First-principles data

With PBEsol, we obtain for Ti2V2CN (space group Imm2) a mean atomic volume of 12 Å^3/atom. Calculations on NbWAsP (space group Imm2) with r2SCAN yield a cell parameter a of 3.323 Å, a unit-cell parameter b of 3.369 Å, a length of lattice vector c of 11.43 Å, a crystallographic density Dx of 9.932 g/cm³ and an average nearest-neighbour interatomic distance of 2.504 Å. With vdW-DF, we obtain for Ta2P3 (space group P-6m2) a near-Fermi-level density of states (DOS, window half-width ≈ 0.2 eV) of 0.728 states/eV per atom. With r2SCAN, we obtain for AuMgBi (space group No. 156) an E_f of -0.2 eV/atom.